First-principles data

1. VHf2Se4Te2 [P3m1, No. 156]: rVV10+SOC net magnetic moment 0.1 μB/atom
2. Na3TeO3F3 [R3, No. 146], pressure: 6 GPa: PBEsol lowest optical phonon at the zone centre (negative if imaginary) 136.9 cm⁻¹
3. Ge5Sn3 [R3m, No. 160]: PBEsol volume 27 Å³/atom
4. ScInCO [P63mc]: r²SCAN volume 14 Å³/atom